Simulation summary

crystal  space group  functional  theoretical band gap E_g [eV]
CuLi₂Cs₃Te₃  Cmme  HSE06  2.3
LaSCl  P4/nmm  HSE06  3.8
GeSb₂Te  R3m  r2SCAN+D4  0.1
CaLu5Sc5SiO18  Cm  r2SCAN0  6.0